Simulation summary

compound & symmetry & method & result \\
\hline
TlBH4 & F-43m & r²SCAN shifted to the HSE06 gap with spin–orbit coupling & onset of direct absorption at 10 per μm 4.64 eV; direct absorption at 589 nm 0.00 per μm; efficiency of an ideal solar cell 0.5 μm thick by direct absorption 0.0 % \\
Al5 Cu1 Ni4 & No. 123 & DFT-r2SCAN & wavelength (dip in reflectance) 660 nm; reflectance (dip in reflectance) 34 % \\
Bi17W3O34 & P1 & r²SCAN+U & other spins edge below the valence band top 1.50 eV; other spins edge above the conduction band bottom 0.44 eV \\
Ir7 Mg4 P6 & No. 229 & DFT-r2SCAN & shear modulus 88.7 GPa; Young's modulus 231 GPa; Poisson ratio 0.30; density 11 g/cm³; hydrostatic bulk modulus 196 GPa; universal anisotropy index 0.00 \\
Sc4 Si1 Zn3 & No. 166 & DFT-r2SCAN & elastic constant (C11) 174 GPa; elastic constant (C12) 52.3 GPa; elastic constant (C13) 33.3 GPa; elastic constant (C33) 189 GPa; elastic constant (C44) 41.8 GPa; elastic constant (C14) -25.0 GPa \\
MnPS$_{3}$ (manganese phosphorus trisulfide) & No. 12 & r²SCAN+rVV10 shifted to the HSE06 gap & refractive index at long wavelengths 2.44; electronic permittivity 5.94; refractive index at 589 nm 2.56; birefringence at long wavelengths 0.309; birefringence at 589 nm 0.368; Abbe number 14 \\
Ag7 F12 Fe1 & No. 148 & r²SCAN+U & mean Bader basin volume (Ag) 17.4 Å³; mean Bader basin volume (Fe) 7.3 Å³; mean Bader basin volume (F) 13.4 Å³ \\
Li1 Mn1 Na1 O3 & No. 12 & r²SCAN+U & energy above hull 58 meV/atom; density 3.90 g/cm³ \\